{"formula": "monoclinic HfO2", "sg": "P21/c", "case": "Ba on Hf's site next to F on O's site, charge -3, on the O site with 3 Hf at 2.04 to 2.14 Å, atom: Ba with 8 O at 2.37 to 3.33 Å and 1 F at 2.51 Å, part of the defect", "xc": "r2SCAN", "net Bader charge on Ba in the ground state [e]": 1.49}
{"formula": "elementary step *Hf(NH3)F3 → *Hf(NH2)(HF)F2 on the Hf/N-terminated (100) surface of HfN", "xc": "harmonic transition-state theory on rev-vdW-DF2", "remark": "this method missed its lab check on barriers", "log₁₀ of the forward rate constant k_f (s⁻¹) at 200 °C": -4.6, "log₁₀ of the forward rate constant k_f (s⁻¹) at 300 °C": -1.5, "log₁₀ of the forward rate constant k_f (s⁻¹) at 400 °C": 0.7, "log10(k_rev/s⁻¹) at 300 °C": 12.0}
{"formula": "amorphous In-Ga-O with In:Ga = 2:1", "case": "In atom (neighbours O at 2.09, 2.10, 2.12, 2.17 and 2.25 Å; nearest metal Ga at 3.03 Å; 2.55 Å from the defect) at an O vacancy (charge +2; the missing O was bonded to 3 In; nearest metals In at 2.3 Å, In at 2.6 Å, Ga at 2.9 Å, In at 3.3 Å and Ga at 3.4 Å)", "xc": "r2SCAN", "remark": "not checked against measurements; a learned potential made the glass; without the cell's charged background, about 0.2 eV higher per unit of positive charge; with the core hole its sign may differ", "In 1s binding energy shift without final-state effects, relative to the In average in the defect-free film [eV]": 0.32, "initial-state contribution to the In 1s binding energy shift, referenced to the same atom with no defect present [eV]": 0.45}
{"formula": "Ag diffusing along the Rh(111)/TiN(111) CSL interface (Ti termination)", "case": "surface cell ratio 16:13, misorientation 13.9°, ε1 = -0.4% and ε2 = -0.4% in TiN", "xc": "r2SCAN", "remark": "this method missed its lab check; an idealized interface; metastable, as the host can rebuild around the defect", "diffusion barrier of the Ag_RhV_Rh pair along [-101] [eV]": 1.82, "diffusion barrier of the Ag_RhV_Rh pair along [1-21] [eV]": 1.82}
{"formula": "Sc-substituted GaAs (F-43m, Ga-site dopant fraction 6.25%, dopant concentration 1.4×10²¹ cm⁻³)", "case": "neutral dopants in a periodic supercell, undoped r2SCAN lattice parameters, without SOC", "xc": "HSE06 on r²SCAN geometries", "remark": "not checked against measurements", "first moment of the lowest Sc d conduction-band level above the VBM [eV]": 2.57, "bottom edge of the lowest conduction-band Sc d level, measured from the VBM [eV]": 2.11, "upper band edge of the lowest Sc d-like conduction-band state above the valence band maximum [eV]": 2.74, "fractional occupation of the lowest Sc d level in the CB [%]": 0.0, "Sc contribution to the lowest Sc d level in the conduction band [%]": 50}
{"formula": "HZO", "sg": "Pc", "case": "Al–Ta complex (Al_Hf–Ta_Hf), polar orthorhombic phase, Hf and Zr in alternate (001) planes, charge -1, spin 1/2, about C1 symmetry, nucleus: Hf with 7 O at 2.04 to 2.26 Å, 3.78 Å from the atom with the most spin", "xc": "r²SCAN on HSE06 geometries", "spin-up minus spin-down electron count in the atom's Voronoi cell [electrons]": 0.006}
{"formula": "Al3Cu2", "sg": "P-3m1", "case": "randomly distributed Al vacancies, concentration 10% on the aluminum sublattice, 6.0 per 100 sites overall", "xc": "PBEsol", "crystal density [g/cm³]": 4.71, "volumetric strain with respect to the ideal crystal with an equal number of sites (error bar of at least 0.5 percentage points) [%]": -2.8}
{"formula": "gallium nitride", "case": "Pd on the Ga site, charge -1, spin 1, about Cs symmetry, nucleus: Pd with 4 N at 2.14 to 2.16 Å, part of the defect and with the most spin", "xc": "PBEsol on HSE06 geometries", "spin-up minus spin-down electron count in the atom's Voronoi cell [electrons]": 1.028}
{"formula": "fluorinated anatase TiO2(001) with 4.7 terminal F per nm², after adsorption of 4.7 HF per nm²", "case": "in-plane supercell area: 1.28 nm2", "xc": "r²SCAN+rVV10", "remark": "a rebuilt layer, which a real surface needn't reach; from a provisional projection", "average H–O ICOHP of added H bonded to 1 O [eV]": -8.51, "average covalent bond order ICOBI between H and O for newly added H bonded to 1 O": 0.65}
{"formula": "reaction Ni(EtCp)2(g) + 4 AlH3(N(CH3)3)(g) → NiAl3(s) + Al(EtCp)(g) + EtCpH(g) + 4 N(CH3)3(g) + 11/2 H2(g)", "case": "EtCpH: 1-ethylcyclopentadiene", "xc": "ωB97M-V with measured sublimation enthalpies and rev-vdW-DF2's formation energy of the solid", "remark": "this method missed its lab check", "heat of reaction at 298 K (ΔH) [eV]": -1.14}
{"formula": "gaseous Ir(C2H4)(CO)", "case": "name: carbonyl(ethylene)iridium", "xc": "G0W0@ωB97X-D3(BJ)//ωB97X-D3(BJ)", "remark": "not checked against measurements", "E_B of occupied level 7 (numbered from the HOMO, degenerate levels grouped) [eV]": 9.5, "E_B of occupied level 8 (numbered from the HOMO, degenerate levels grouped) [eV]": 11.6, "E_B of occupied level 9 (numbered from the HOMO, degenerate levels grouped) [eV]": 13.6, "E_B of occupied level 10 (numbered from the HOMO, degenerate levels grouped) [eV]": 15.1, "E_B of occupied level 11 (numbered from the HOMO, degenerate levels grouped) [eV]": 15.5, "E_B of occupied level 12 (numbered from the HOMO, degenerate levels grouped) [eV]": 16.1}
{"formula": "MgF2(110) slab", "case": "ligand transfer F* + B(CH3)3 → CH3* + BF(CH3)2, which hands CH3 to a top Mg atom (originally bonded to 5 F), in-plane supercell area: 1.58 nm2", "xc": "r²SCAN+rVV10", "remark": "not checked against measurements", "adsorption energy before reaction (negative if bound) [eV]": -0.83, "energy of reaction from the isolated reactants to the adsorbed products, without desorption [eV]": 1.22, "net reaction energy including product desorption, relative to the separated reactants, for the lowest-energy surface form found [eV]": 1.93}
{"formula": "As_2O≡Ga• defect near the interface of Al2O3 on cation-ended In0.5Ga0.5As(001)", "case": "0.5 Å into the In0.5Ga0.5As from interface 1, the upper cation-terminated (001) face of In0.5Ga0.5As against Al2O3, total charge 0, reaction: among the atoms of Ga• + HCl, a step that breaks As-In, In-O, O-Al and Cl-H and forms In-O, In-Cl, Ga-H and Al-O", "xc": "r²SCAN+rVV10", "remark": "one path at one site in one model; an end point may not be fully relaxed; not checked against measurements", "E_FS relative to neutral DB + HCl(g) [eV]": -0.78}
{"formula": "Ag segregated at the Σ9 (114)[1-10] symmetric tilt grain boundary in fcc Rh", "case": "solute coverage of one atom per 1.23 nm²", "xc": "r2SCAN", "remark": "this method missed its lab check", "energy change on moving the solute from a substitutional site in bulk Rh to the most stable segregation site [eV]": -0.80}
{"formula": "gas-phase protolysis Ru(EtCp)(dmpd) + HI → Ru(dmpd)I + EtCpH", "case": "EtCpH: 1-ethylcyclopentadiene, dmpd: 2,4-dimethylpentadienyl", "xc": "transition-state theory with Eckart tunneling on PW6B95-D3(BJ)//ωB97X-D3(BJ)", "remark": "the same calculation in ωB97M-V missed its lab check on rates; a structure keeps a stray imaginary mode; a lower saddle may exist", "log₁₀ of the rate coefficient in cm³ molecule⁻¹ s⁻¹ at 100 °C in the high-pressure limit": -34.4, "log₁₀ of the rate coefficient in cm³ molecule⁻¹ s⁻¹ at 200 °C in the high-pressure limit": -30.0, "log₁₀ of the rate coefficient in cm³ molecule⁻¹ s⁻¹ at 300 °C in the high-pressure limit": -27.1, "log₁₀ of the rate coefficient in cm³ molecule⁻¹ s⁻¹ at 400 °C in the high-pressure limit": -25.0}
{"formula": "disilicon dinitride oxide", "sg": "Cmc21", "case": "vanadium on the Si site, most stable geometry for each charge state", "xc": "HSE06", "remark": "the supercell may bias an open shell's anisotropy; not checked against measurements", "Fermi level above E_V at which the stable charge state changes between +1 and 0, for a hydrostatic volume change of -1.5% [eV]": 1.668, "Fermi level above E_V at which the stable charge state changes between +1 and 0, for a hydrostatic volume change of +1.5% [eV]": 1.560, "thermodynamic transition level ε(+1/0) relative to the valence band maximum under -2% biaxial strain in the (001) plane [eV]": 1.779, "thermodynamic transition level ε(+1/0) relative to the valence band maximum under +2% biaxial strain in the (001) plane [eV]": 1.478, "(+1/0) charge transition level above the VBM at -1% strain under uniaxial stress along [100] [eV]": 1.665, "(+1/0) charge transition level above the VBM at +1% strain under uniaxial stress along [100] [eV]": 1.557}
{"formula": "buckled-dimer Si0.5Ge0.5(100)p(2×2) surface without adsorbates", "case": "C atom (bonded to H, 2 C and Ru; one of 5 alike) of intact adsorbed Ru(EtCp)2, areal coverage of 0.82 per square nanometer", "xc": "r²SCAN+rVV10", "remark": "one random arrangement of the alloy; partly dissociated, with a bond stretched by over 18%", "bond length d(C-H) [Å]": 1.08, "smallest bond length d(C–C) [Å]": 1.43, "maximum bond distance r_max(C–C) [Å]": 1.44, "bond length d(C-Ru) [Å]": 2.18, "height z (z = 0 at the top heavy atom of the adsorbate-free surface) [Å]": 2.8}
{"formula": "amorphous In-Ga-Zn oxide (In:Ga:Zn = 3:1:2)", "case": "Zn atom (bonded to 4 O; 2.83 Å from the defect) at interstitial H (charge +1; as a hydroxyl; nearest metals Zn at 2.4 Å, Zn at 2.5 Å, Zn at 2.7 Å, Zn at 2.8 Å and Ga at 3.1 Å)", "xc": "r2SCAN", "remark": "not checked against measurements; a learned potential made the glass; without the cell's charged background, about 0.2 eV higher per unit of positive charge; with the core hole its sign may differ", "Zn 1s binding energy shift without final-state effects, relative to the Zn average in the defect-free film [eV]": 0.02, "initial-state contribution to the Zn 1s binding energy shift, referenced to the same atom with no defect present [eV]": 0.10}
{"formula": "wurtzite Al0.67Sc0.33N(0001) film sandwiched between Ti-terminated TiN(111) electrodes under short-circuit conditions", "case": "8 cation planes thick, ordered alloy with zigzag chains of the rarer cation, rock-salt TiN strained to fit the film, single domain, with Ga in place of all the outermost cations at its top interface, polarized away from the top interface, planes counted from the interface that the polarization points away from", "xc": "r²SCAN+rVV10", "remark": "not checked against measurements; the electrode is strained by up to 5.6%; an interface reacted", "mean Bader charge per cation in cation plane 1 [e]": 1.21, "mean Bader charge per cation in cation plane 2 [e]": 2.23, "mean Bader charge per cation in cation plane 3 [e]": 2.24, "mean Bader charge per cation in cation plane 4 [e]": 2.24, "mean Bader charge per cation in cation plane 5 [e]": 2.24, "mean Bader charge per cation in cation plane 6 [e]": 2.24}
{"formula": "nitridated SiO2 on Si0.75Ge0.25(110) strained to Si", "case": "O atom (bonded to 2 Si at 1.62 Å with an angle of 128°; 3.1 Å from the defect's centre; 2.1 Å into the amorphous SiO2 from the interface) at an N dangling bond (backed by two Si) with O in place of the N (charge 0; 0.1 Å into the amorphous SiO2 from the interface) in a stack", "xc": "r²SCAN ΔSCF on HSE06 geometries", "remark": "atoms' shifts narrowly missed their lab check; one small model of the interface", "O 1s core-level shift with respect to the mean binding energy in the interior of a-SiO2 without the defect [eV]": -0.32}
{"formula": "solution-phase oxidation by HO2⁻ of the Si–Ge linkage in SiH2(GeH3)–GeH3 (a cluster mimicking SiGe, with water as solvent)", "case": "stepwise oxidation, etchant concentration 1 mol/L, no extra explicit H2O", "xc": "r²SCAN-D4/SMD//B3LYP-D4", "remark": "this method missed its lab check; with so few waters the separated reactants lie too high, so the etchant seems too reactive", "G_rel of the reactant complex (RC) at 25 °C, with the infinitely separated reactants set to zero [kJ/mol]": 22.1, "ΔG of the adduct intermediate with respect to the separate reactants at 25 °C [kJ/mol]": -25.7, "G(TS2) − G(separated reactants) at 25 °C (TS2: Ge–O formation, Si–Ge and O–O cleavage) [kJ/mol]": -24.5, "Gibbs free energy of the product complex relative to the separated reactants at 25 °C [kJ/mol]": -429.1}
{"formula": "Zn in place of Ti at the (131) twin boundary in C54-phase TiSi2", "case": "2.74 nm⁻² solute, setting a < b < c", "xc": "r2SCAN", "shortest zinc-silicon distance [Å]": 2.46, "shortest zinc-titanium distance [Å]": 2.94, "q_Bader(Zn solute) [e]": 0.21, "change in grain boundary normal expansion with respect to the clean boundary [Å]": 0.08}
{"formula": "sixfold-coordinated site on the α-AlF3 (01-12) surface", "case": "reaction Al* + 3 F* + Hdmae(g) → Al vacancy + AlF2(dmae)(g) + HF(g) (dmae = 2-dimethylaminoethoxide) at a top Al atom (originally bonded to 6 F), in-plane supercell area: 1.92 nm2", "xc": "RPBE//r²SCAN+rVV10", "remark": "r2SCAN+rVV10 missed its lab check on which materials etch", "ΔE_rxn per atom removed (overall reaction) [eV]": 2.80}
{"formula": "OH-terminated Si(111) (one OH per top Si) with 7.8 OH per nm² replaced by F", "case": "reaction OH(surface) + 1/2 F2(g) → F(surface) + 1/2 O2(g) + 1/2 H2(g), in-plane supercell area: 1.15 nm2", "xc": "r²SCAN+rVV10", "remark": "this method missed its lab check on metals", "mean differential reaction energy over the range from zero to this coverage [eV]": -0.63}
{"formula": "wet-etch step in which aqueous HF2⁻ breaks the Ge-O bond of the SiGe oxide model Ge(OH)F2-OSiH3", "case": "extra explicit waters: 3, etchant: 1 M, mechanism: associative, path: alternative to the lowest found", "xc": "LC-ωPBE-D3(BJ)/SMD//B3LYP-D4", "remark": "this method missed its lab check; rough, as a constrained structure stands in for a saddle", "ΔG‡(25 °C, largest rise from reactants or any earlier minimum) [kJ/mol]": 40.8}
{"formula": "h-boron nitride", "case": "Be–C complex (Be_B–C_N), lattice parameters fixed at measured values, defect charge +1, total spin 1/2, approximate point group Cs", "xc": "HSE06", "spin population summed over all B atoms [electrons]": 0.01, "spin population summed over all Be atoms [electrons]": 0.02, "spin population summed over all C atoms [electrons]": -0.12, "spin population summed over all N atoms [electrons]": 1.09}
{"formula": "cleavage of the Al(C2H5)–acac bond of adsorbed Al(C2H5)(acac) on the Al-terminated (100) surface of NiAl", "case": "acac: acetylacetonate", "xc": "harmonic transition-state theory on optB88-vdW//rev-vdW-DF2", "remark": "the same calculation in rev-vdW-DF2 missed its lab check on barriers; the saddle has no imaginary mode on a rigid slab", "log₁₀ of the forward rate constant k_f (s⁻¹) at 200 °C": 2.6, "log₁₀ of the forward rate constant k_f (s⁻¹) at 300 °C": 4.6, "log₁₀ of the forward rate constant k_f (s⁻¹) at 400 °C": 6.0, "log10 of the reverse reaction rate per site in s⁻¹ at unit coverages and 300 °C": 5.0}
{"formula": "O vacancy with added F near the Al2O3/GaN(0001) interface", "case": "Ga-face (0001) GaN/a-Al2O3 interface 1, 2.7 Å into the Al2O3", "xc": "r2SCAN", "remark": "one site in one model; shallow levels aren't counted", "stable charge state across the GaN band gap [e]": 1}
{"formula": "HfSiO4 glass", "case": "reaction Si-O + NH3 → Si-NH2 + H-O of one molecule with one Si-O bond, one representative site, d(Si–O) = 1.62 Å, ∠Si–O–Si = 133°, attacked Si bound to 4 O, leaving O to 2 Si", "xc": "transition-state theory on r²SCAN+rVV10", "remark": "not checked against measurements; a learned potential made the glass; other bonds change too; the search is unsure in glasses with a metal; a higher saddle may lie on the way; the search may have missed a lower form; no tunnelling or back reaction", "log10 per-bond rate (s⁻¹, equilibrated with 1 bar of gas, 400 °C)": -1.0, "log10 per-bond rate (s⁻¹, equilibrated with 1 bar of gas, 900 °C)": 1.6}
{"formula": "ferroelectric LiTaO3", "sg": "R3c", "case": "Fe on Ta's site", "xc": "HSE06", "remark": "less sure for a partly filled d or f shell; the host's gap is unsure; this method missed its lab check", "transition level (0/2−) above E_v [eV]": 1.52, "transition level (0/2−) below E_c [eV]": 3.90, "triple acceptor level (2−/3−) above E_v [eV]": 4.25, "triple acceptor level (2−/3−) below E_c [eV]": 1.18}
{"formula": "amorphous Ga-Zn oxide (Ga:Zn = 2:1)", "case": "Zn atom (bonded to 4 O at 1.89 to 1.99 Å), defect-free, quenched sample 4", "xc": "r2SCAN", "remark": "such values missed their lab check; a learned potential made the glass", "⁶⁷Zn NMR quadrupolar coupling parameter C_Q [MHz]": 18.7, "asymmetry parameter η of the electric field gradient tensor": 0.33}
{"formula": "zirconium nitride", "sg": "Fm-3m", "case": "uniaxial tension along [100] superimposed on a constant hydrostatic pressure of 4 GPa, other stress components relaxed, stress and strain relative to the hydrostatic state", "xc": "r2SCAN", "remark": "past the first instability in r2SCAN", "ε_trans along [010] at ε_axial = +10% [%]": -1.4, "ε_trans along [010] at ε_axial = +12.5% [%]": -1.7, "ε_trans along [010] at ε_axial = +15% [%]": -2.1, "ε_trans along [010] at ε_axial = +17.5% [%]": -2.4}